Calculated properties

Q: What does r2SCAN give for Mn substituting for Ni in YNi3Cu2 [P6/mmm] (1 in 18) (remark: doubtful)?
A: The ΔE_sub is 0.1 eV.

Task: estimate the PET-OMat-S+D3(BJ) (machine-learned potential) result for a sheet of MgI2 (magnesium diiodide) [R-3m] (1-layer).
Answer: cleavage energy E_cl 0.2 J/m²

Q: What does r2SCAN give for the (110) facet of Sc4RhGa3 [P4/mmm] (film thickness 4.7 Å)?
A: The E_surf is 1.4 J/m².

Q: What does PBEsol give for the (100) facet of Pb2CdS3 [Imm2] (film thickness 10.6 Å)?
A: The E_surf is 0.5 J/m².

Q: What does PET-OMat-S (machine-learned potential) give for a sheet of Hf3SSe2Te3 [R3] (1-layer) (remark: doubtful: it includes the strain energy of another functional's geometry)?
A: The E_form is -1.1 eV atom⁻¹.

Q: What does r²SCAN+D3(BJ) give for Ge-site In in GeS2 (germanium disulphide) [P42/nmc] (1 of 18 replaced)?
A: The largest on-site spin moment is 0.060 μB.

Q: What does PBEsol give for a neutral Sc-on-Ru antisite in K2ScRuO6 [Fm-3m] (40-atom supercell)?
A: The electronic density of states near the Fermi level (within about 0.4 eV) is 0.519 states/eV per atom.

Q: What does PBEsol give for the (110) facet of VWGe4 [P4/mmm] (film thickness 6.9 Å)?
A: The net magnetization is 0.2 μB/atom.

Q: What does HSE12 give for Ti-site Zr in a sheet of TiS2 (titanium disulphide) (1 of 12 replaced)?
A: The calculated width of the largest electronic gap close to E_F is 0.899 eV and the calculated gap between the highest occupied and lowest unoccupied levels is 0.899 eV.

Q: What does PBEsol give for TaPtCu4 [F-43m]?
A: The bulk modulus is 223 GPa.

Task: estimate the PBEsol result for Al-site Co in L21 TiCu2Al (1 of 8 replaced).
Answer: electronic density of states near the Fermi level (within about 0.4 eV) 0.452 states/eV per atom, spin polarization ratio near the Fermi energy -8.42 % and largest on-site spin moment 1.146 μB

Q: What does HSE06 give for Cd substituting for Au in AuCu [R-3m] (1 in 16)?
A: The ΔE_sub is -0.2 eV.

Task: estimate the PBEsol result for C-site N (next to 1 Si) in SnSi4C3Ge2 [P3m1] (1 of 9 replaced).
Answer: ΔE_sub -0.6 eV

Q: What does HSE06+D3 give for OsHBrCl5 [Cm]?
A: The net magnetization is 0.4 μB/atom.

Task: estimate the HSE06 result for weberite Na2NiGaF7 (remark: not the ground state).
Answer: calculated width of the largest electronic gap close to E_F 5.762 eV, calculated gap between the highest occupied and lowest unoccupied levels 5.762 eV and largest on-site spin moment 1.798 μB

Q: What does r2SCAN give for O-site S (next to 4 La) in La2SnO5 [Pbam] (1 of 20 replaced)?
A: The unit-cell parameter a is 6.701 Å, the cell length b is 9.802 Å, the lattice parameter c is 3.441 Å, the mean distance between the dopant and its 4 nearest neighbours is 2.603 Å and the volumetric strain based on volume per atom is 3.748 %.